## Na2Li5Sn4 (space group R-3m), r2SCAN lattice parameters and atomic positions
GGA-PBEsol results
specific Sharvin conductance, (0001) plane: 0.0586 ×10¹⁵ S/m²
specific Sharvin conductance, (10-10) plane: 0.255 ×10¹⁵ S/m²
specific Sharvin conductance, (11-20) plane: 0.255 ×10¹⁵ S/m²
specific Sharvin conductance, (10-11) plane: 0.254 ×10¹⁵ S/m²

## cubic SrNbO3, r2SCAN lattice parameters and atomic positions
GGA-PBEsol results
specific Sharvin conductance, (001) plane: 0.450 ×10¹⁵ S/m²
specific Sharvin conductance, (110) plane: 0.515 ×10¹⁵ S/m²
specific Sharvin conductance, (111) plane: 0.533 ×10¹⁵ S/m²